optB88-vdW predicts that PtS2F2 (space group #12) has an electronic density of states near the Fermi level (within about 0.2 eV) of 0.482 states/eV per atom.

r2SCAN predicts that VNbFe4 (space group F-43m) has a formation enthalpy of 0.02 eV/atom.